Calculated properties

r2SCAN+rVV10 predicts that a lone Pd adatom on stepped Ir(111) at the B step (triangular microfacet) has a closest Ir contact distance at the base of the step of 2.60 Å, a Bader partial charge at the base of the step of 0.03 e and a Hirshfeld spin moment, absolute value, at the step's foot of 0.00 μB.